{"formula": "hafnon (HfSiO4)", "case": "complex of silicon-site boron and an oxygen monovacancy (B(Si)–V(O)), charge +1", "xc": "r2SCAN", "remark": "such values missed their lab check", "initial-state O 1s BE shift vs. pristine bulk (2-atom average, 3.9 Å from defect center, 2nd highest value of 3 site types there) [eV]": 0.32, "O 1s binding energy shift from the defect-free crystal in the initial-state approximation, for one atom 3.9 Å from the defect centre (highest value of 3 site types at this distance) [eV]": 0.65, "initial-state O 1s core-level binding energy shift relative to the pristine crystal for an atom 4.0 Å from the defect center [eV]": 0.35, "initial-state Si 2p core-level binding energy shift relative to the pristine crystal for an atom 4.9 Å from the defect center [eV]": 0.57, "initial-state O 1s core-level binding energy shift relative to the pristine crystal for an atom 5.1 Å from the defect center [eV]": 0.76}
{"formula": "the reaction Ti(N(CH3)2)2Cl2* → Ti(N(CH3)2)Cl2* + N(CH3)2* on Si-terminated C54-TiSi2(111) precovered with 8.8 Cl per nm²", "case": "1.36 nm² cell", "xc": "harmonic transition-state theory on optB88-vdW//rev-vdW-DF2", "remark": "the same calculation in rev-vdW-DF2 missed its lab check on clean surfaces' barriers; the surface itself rearranges; counts from the reactant's rearranged layer; the top may be too high, as its layer is in a higher form than the reactant's; the search may have missed a lower arrangement of the layer; may include a further rebuilding of the surface; DFT didn't follow the whole path; may be too fast, as any rise to the separated fragments isn't counted", "log10 of the reactive sticking coefficient at 300 °C, neglecting site blocking by the layer": -38.0}
{"formula": "CH3OH on the Si/Ti-terminated (0001) surface of Ti5Si3", "xc": "RPBE//rev-vdW-DF2", "remark": "the same calculation in rev-vdW-DF2 missed its lab check on binding energies; the program warned about an electronic state", "Gibbs free energy change on adsorption (harmonic) at 200 °C and 10 Pa [eV]": 0.68, "Gibbs free energy change on adsorption (harmonic) at 300 °C and 10 Pa [eV]": 0.91, "Gibbs free energy change on adsorption (harmonic) at 400 °C and 10 Pa [eV]": 1.14}
{"formula": "additional potassium atom in the amorphous Ti42Si8N50 matrix", "case": "relaxed from the largest voids, mean over sites", "xc": "PBEsol on r2SCAN geometries", "remark": "the same calculation in r2SCAN missed its lab check; a learned potential made the glass; other atoms move most in some hops; single hops understate the barrier to diffusion", "minimum migration energy for one hop [eV]": 2.63, "E_sol at the saddle point of the easiest hop, referenced to bulk K [eV]": 3.21}
{"formula": "cassiterite (SnO2)", "case": "tin-site indium (In(Sn)), charge +1, spin 1, about C2v symmetry, nucleus: Sn with 6 O at 2.00 to 2.17 Å, 2.17 Å from the atom with the most spin, mean of 2 alike", "xc": "HSE06", "Voronoi spin population of the atom [electrons]": -0.006, "spin-up minus spin-down s occupation in the atom's PAW sphere [electrons]": -0.003, "local p-channel spin population (PAW-sphere projection) [electrons]": -0.006, "d-orbital spin population in the atom's PAW sphere [electrons]": -0.003, "f-electron spin density integrated over the atomic PAW sphere [electrons]": 0.001}
{"formula": "H transfer to the surface (CH2C* → CHC* + H*) on the Al-terminated Al3Ti(110) slab with a preadsorbed C layer of 10.7 atoms nm⁻²", "case": "1.4 nm² cell", "xc": "rev-vdW-DF2", "remark": "the layer has a lower arrangement that the search missed; the surface itself rearranges; counts from the reactant's rearranged layer; may include a further rebuilding of the surface", "C-H separation at the saddle point for the dissociating bond [Å]": 1.50, "TS imaginary mode frequency with a frozen slab (absolute value) [cm-1]": 513, "E_ZPE(TS) − E_ZPE(IS) [eV]": -0.14}
{"formula": "Si-N bond breaking by H2O (NH3-assisted, aqueous, Si3N4 cluster model Si(NHSiH3)2(NH2)-NH2)", "case": "3 further explicit waters, etchant at 1 mol/L, associative path", "xc": "LC-ωPBE-D3(BJ)/SMD//B3LYP-D4", "remark": "this method missed its lab check; the change with temperature is unreliable; ωB97M-V's Si-N barriers are far below those from measured etch rates", "log10(k_Eyring/s⁻¹) per bond at 80 °C with 1 mol/L etchant": 1.0}
{"formula": "F-terminated amorphous HfO2 (6.7 F nm⁻²)", "case": "O atom (bonded to H and C, and to Hf of the surface; donating an H bond to F) of intact adsorbed iPrOH, coverage 0.84 per nm²", "xc": "PBEsol ΔSCF on r2SCAN+rVV10 geometries", "remark": "its lab check passed, but had no case like this; one small patch, and a learned potential made the glass; the surface is metastable, as it has a lower form; a bond of the surface opens", "O 1s BE (vs. E_vac of the adsorbate-free surface, one-point calibration to experiment) [eV]": 539.04, "EB(O 1s) − EB(substrate O 1s) [eV]": 3.26}
{"formula": "reaction HF* → F* + H* on Si-terminated PtSi(011) (axes b < a < c) precovered with 5.7 F per nm²", "case": "1.58 nm² cell", "xc": "harmonic transition-state theory on r2SCAN+rVV10//rev-vdW-DF2", "remark": "the same calculation in rev-vdW-DF2 missed its lab check on clean surfaces' barriers; the surface itself rearranges; the layer rearranges into a lower form than its reference; an adsorbed state may be short-lived; counts from the reactant's rearranged layer; the top may be too high, as its layer is in a higher form than the reactant's", "log10 of the reverse rate coefficient in s⁻¹ per surface site at 300 °C, for unit coverages of the reacting species": -2.0}
{"formula": "Ga2O3 (amorphous)", "case": "Ga atom (bonded to 5 O at 1.89 to 2.01 Å), defect-free, quenched sample 5", "xc": "LAK on r2SCAN geometries", "remark": "such values missed their lab check; a learned potential made the glass", "gallium-71 quadrupolar coupling C_Q [MHz]": 6.3}
{"formula": "one monolayer of SnSiSe2 in the SnS structure type, oriented with Si,Se above and Sn,Se below", "case": "relaxed from a polar start", "xc": "LDA", "remark": "not checked against measurements; another form is lower than the polar one", "effective charge per metal atom averaged over the polar displacement [e]": 5.3}
{"formula": "shorted PbTiO3 FeCAP (P4mm phase, (001) orientation) with NbO2-terminated SrNbO3(001) on both sides", "case": "17 cation planes thick, ending in PbO, cubic perovskite SrNbO3 strained to fit the film, started as one domain, polarity named as it started", "xc": "r2SCAN+rVV10", "remark": "not checked against measurements; the film split into two opposed domains, so its polarization and field are only means; the relaxation didn't fully converge; sensitive to the k-mesh; sensitive to spin; carriers spilled into the film in r2SCAN+rVV10, so barriers and fields reflect a pinned band edge, not the interface; rough, as the potential in the film isn't linear", "through-thickness electric field in the film (positive along P, negative against it) [MV/cm]": -0.6}
{"formula": "RuAl", "sg": "Pm-3m, #221", "case": "randomly placed Pd atoms on Ru sites, 11.8 per 100 lattice sites, or 24% of the Ru sites, atoms at rest, averaged over directions", "xc": "LDA + Kubo-Greenwood on PBEsol geometries", "residual resistivity ρ0 [μΩ cm]": 23.7, "residual resistivity per unit defect concentration [μΩ cm per % of sites]": 2.0}
{"formula": "Ni2Al3", "sg": "P-3m1, #164", "case": "I trapped at a vacancy of Al, the lowest of the inequivalent Al sites", "xc": "PBEsol on rescaled r2SCAN geometries", "remark": "not checked against measurements; the lowest interstitial has a host atom off its site, which may take a high barrier to reach; in the undisturbed crystal it would dissolve less, bind to vacancies much more strongly and perhaps move faster; includes the vacancy's move to another kind of site", "log₁₀ cv for 50% I trapping at 100 °C (cv in vacancies per host atom)": -55.5, "log₁₀ cv for 50% I trapping at 400 °C (cv in vacancies per host atom)": -30.6, "log₁₀ cv for 50% I trapping at 800 °C (cv in vacancies per host atom)": -19.1}
{"formula": "lithium-doped cubic rocksalt Zn0.67Mg0.33O (8.33% of cation sites) with a compensating oxygen deficiency of 4.17% of the O sites", "case": "stress-free, one quasi-random Zn28Mg16Li4O46 cell", "xc": "PBEsol", "remark": "the same calculation in HSE06 missed its lab check", "theoretical electronic band gap (counting any defect levels) [eV]": 1.22}
{"formula": "oxygen interstitial near the heterointerface of an amorphous HfO2 film on amorphous In3GaZn2O8", "case": "5.4 Å into the amorphous In3GaZn2O8 from interface 2, bonded to 2 O at charge +2, bonded to 2 In + 1 Zn at charge -2", "xc": "r2SCAN", "remark": "one site in one model; a metastable level in HSE06; the glass itself may hold the carrier; includes a wider rearrangement of the stack; the defect moves or rebonds away from this site; not converged with the cell's size; its depth differs with its charge; the same calculation in HSE06 missed its lab check", "(0/-1) charge transition level above the a-In3GaZn2O8 VBM [eV]": 0.33, "(-1/-2) charge transition level above the a-In3GaZn2O8 VBM [eV]": 0.40}
{"formula": "wurtzite GaN", "sg": "P6_3mc, #186", "case": "complex of gallium-site germanium and gallium-site lithium (Ge(Ga)–Li(Ga)), charge -1", "xc": "r2SCAN", "remark": "such values missed their lab check", "initial-state N 1s core-level binding energy shift relative to the pristine crystal for an atom 1.2 Å from the defect center [eV]": -0.79, "initial-state N 1s core-level binding energy shift relative to the pristine crystal for an atom 2.1 Å from the defect center [eV]": 0.12, "N 1s binding-energy shift from the defect-free crystal in the initial-state approximation (average of 2 atoms 2.6 Å from the defect center) [eV]": -1.48, "N 1s binding-energy shift from the defect-free crystal in the initial-state approximation (average of 2 atoms 3.1 Å from the defect center) [eV]": 0.25, "initial-state N 1s core-level binding energy shift relative to the pristine crystal for an atom 3.4 Å from the defect center [eV]": -1.49}
{"formula": "Si2N2O", "sg": "Cmc21", "case": "B on Si's site next to C on N's site, charge 0, atom: Si with 1 O at 1.62 Å, 2 N at 1.71 to 1.72 Å and 1 C at 1.87 Å, 1.9 Å from the defect", "xc": "HSE06 ΔSCF on r2SCAN geometries", "remark": "such values missed their lab check; the frozen core may make Si's shifts 10 to 20% too large", "ΔBE(Si 2p) vs. defect-free bulk [eV]": -0.11}
{"formula": "bixbyite In2O3", "sg": "Ia-3, #206", "case": "complex of indium-site hafnium and an indium monovacancy (Hf(In)–V(In)), charge -1, spin 1/2, on the In site with 6 O at a mean 2.18 Å and the In site with 6 O at a mean 2.19 Å, about C1 symmetry, nucleus: O with 3 In at 2.16 to 2.30 Å, with the most spin", "xc": "PBEsol on HSE06 geometries", "remark": "this charge is never the stable one", "Fermi contact hyperfine coupling a_iso of ¹⁷O [MHz]": -20.6, "uniaxial hyperfine constant b of the oxygen-17 nucleus (A∥ = a + 2b) [MHz]": -87.5, "¹⁷O nuclear quadrupole coupling e²Qq/h [MHz]": -8.04, "Voronoi spin population of the atom [electrons]": 0.611}
{"formula": "amorphous In-Ga-Zn oxide (In:Ga:Zn = 3:2:1)", "case": "O atom (neighbours Ga at 1.84 Å (which has 4 O), In at 2.12 Å (5 O), In at 2.21 Å (6 O); 2.47 Å from the defect) at an O vacancy (charge 0; the missing O was bonded to 2 In and 2 Ga; nearest metals Ga at 1.7 Å, Ga at 1.8 Å, In at 2.0 Å, In at 2.4 Å and In at 3.5 Å), 1 eV broadening, energy scale calibrated to ZnO's measured peak", "xc": "r2SCAN with a full core hole", "remark": "not checked against measurements; a learned potential made the glass; includes a lasting rearrangement of the glass", "O K-edge XAS peak cross-section (1st of 2 peaks) [Mb]": 1.15, "O K-edge XAS peak cross-section (peak 2 of 2) [Mb]": 0.78}
{"formula": "additional lanthanum atom in the amorphous SnO2 matrix", "case": "Fermi level at mid-gap", "xc": "r2SCAN", "remark": "not checked against measurements; a learned potential made the glass", "energetically favoured charge state [e]": 3}
{"formula": "La-substituted Pbca HfO2 (antipolar orthorhombic), La/(all cations) = 6.25%, compensating O vacancy site fraction = 1.56%", "case": "clamped to the polar phase's (001) plane at +1% biaxial strain, in its own lowest orientation, one quasi-random Hf30La2O63 cell", "xc": "PBEsol", "remark": "not checked against measurements", "ΔE relative to the polar Pca2_1 film [meV per formula unit]": -12.1}
{"formula": "hydroxylated m-ZrO2(001) with 7.5 bridging OH/nm²", "case": "band of the bend of OH bonded to two Zr (the 2nd highest in wavenumber of 4 such; one mode per cell) at the reacting site after the step O-H* + MoO2Cl2 → O-MoO2Cl* + HCl, 1.1 nm² cell", "xc": "PBEsol", "remark": "not checked against measurements; the product may have lower forms", "integrated IR absorption intensity per cell, polarised along the surface normal [km/mol]": 0.5}
{"formula": "a-GaZnO (Ga:Zn = 1:1)", "case": "Ga atom (with a share of the trapped electrons; neighbours O at 1.85, 1.86 and 1.94 Å; nearest metal Ga at 2.31 Å; 1.98 Å from the defect) at an O vacancy holding one H (charge -1; as H on metal; the missing O was bonded to 2 Ga and 1 Zn; nearest metals Ga at 1.4 Å, Ga at 2.0 Å, Zn at 2.0 Å, Ga at 3.3 Å and Ga at 3.5 Å)", "xc": "LAK on r2SCAN geometries", "remark": "such values missed their lab check; a learned potential made the glass; metals trap two of the electrons; includes a lasting rearrangement of the glass; the sign means little, as η is near 1", "gallium-71 quadrupolar coupling C_Q [MHz]": 25.5, "quadrupolar asymmetry": 0.95}
{"formula": "heavily Tl-doped 4H-SiC (P6_3mc) with 2.78% substitution on the C sublattice (1.3×10²¹ cm⁻³)", "case": "periodic array of neutral dopants, site beside 4 Si (hexagonal), at the undoped r2SCAN lattice, site symmetry 3m, no spin-orbit coupling", "xc": "TASK on r2SCAN geometries", "remark": "not checked against measurements; another form is close in energy, and other methods may prefer it", "theoretical mean energy of the second-lowest majority-spin in-gap impurity band relative to the VBM [eV]": 1.61, "theoretical E_min − E_VBM of the second-lowest majority-spin impurity band in the gap [eV]": 1.36, "theoretical upper band edge of the second-lowest majority-spin defect band in the gap, relative to the valence band top [eV]": 2.36, "electron occupancy of the next-to-lowest majority-spin impurity band in the gap [%]": 97, "fraction on the thallium atom of the second-lowest majority-spin impurity band in the gap [%]": 32, "weight of the second-lowest majority-spin in-gap impurity band on the atoms neighboring Tl [%]": 25}
{"formula": "Al3Sc", "sg": "Pm-3m", "case": "randomly placed Re atoms on Al sites, 12.0 per 100 lattice sites, or 16% of the Al sites", "xc": "PBEsol", "d_min(Re–Re) [Å]": 2.46, "d_min(Re–Sc) [Å]": 2.72, "d_min(Re–Al) [Å]": 2.65, "d_min(Sc–Sc) [Å]": 3.79, "d_min(Sc–Al) [Å]": 2.74, "d_min(Al–Al) [Å]": 2.66}
{"formula": "wurtzite AlN", "case": "complex of aluminum-site magnesium and aluminum-site zirconium (Mg(Al)–Zr(Al)), charge +1, spin 1/2, about Cs symmetry, nucleus: Al with 4 N at 1.87 to 1.91 Å, 1.91 Å from the atom with the most spin", "xc": "DD-PBE0 on HSE06 geometries", "e²qQ/h of ²⁷Al [MHz]": 5.53, "Voronoi spin population of the atom [electrons]": -0.004}
{"formula": "reaction Rh(CH2CHCHCH2)(Cp)* → Rh(cyclo[CCHCHCHCH])(CH2CHCHCH2)* + H* on Rh(100)", "xc": "harmonic transition-state theory on RPBE//rev-vdW-DF2", "remark": "it probably has a faster way to split", "log10 of the probability of reaction per surface impingement from the gas at 300 °C": 0.0}
{"formula": "first transition state in the aqueous oxidation of the Si-Si bond of SiH(OSiH3)2-SiH3 (a cluster model of silicon's native oxide) by H2O2 with F⁻", "case": "3 further explicit waters, etchant at 1 mol/L, its parts already together, multistep oxidation; at this point: Si-O forms and H transfer", "xc": "B3LYP-D4/C-PCM", "internuclear distance of the scissile Si–Si bond to the leaving group [Å]": 2.355, "imaginary frequency magnitude [cm-1]": 99, "length of the forming Si–O bond [Å]": 2.016, "angle of the bond being formed to the leaving-group bond [°]": 86}
{"formula": "gas-phase ion-pair formation e⁻ + Ru(CO)(PMe3) → Ru(CO)⁻ + PMe3⁺ + e⁻", "xc": "CCSD(T)//ωB97X-D3(BJ)", "remark": "not checked against measurements; some of this molecule's thresholds have a large triples correction; a ground state's spin is unsure; spin-contaminated", "thermochemical threshold at 0 K [eV]": 8.58}
{"formula": "(101) surface of α-cristobalite SiO2 with a single-silanol density of 4.9 nm⁻²", "case": "intact adsorbed MeNHNH2, coverage 0.61 per nm²", "xc": "r2SCAN on r2SCAN+rVV10 geometries", "change in the vacuum energy level from the adsorbate-free to the adsorbate-covered surface [eV]": -0.65}
{"formula": "freestanding (001)-oriented antipolar Pbca HfO2 thin film with a thickness of 6 cation layers", "case": "indexed on a 10.0 × 5.2 × 5.0 Å cell, bare, doped with 2 Y for Hf and 1 O vacancy per 52 Å² cell, dopants in the second cation layer", "xc": "r2SCAN on r2SCAN+rVV10 geometries", "remark": "the same calculation in r2SCAN+rVV10 missed its lab check; includes a lasting rearrangement of the host; includes a move of the O vacancy to the surface; includes a rearrangement of a face with the dopants in the middle", "energy of segregation from the film centre (negative if exothermic) [eV per Y]": -0.360}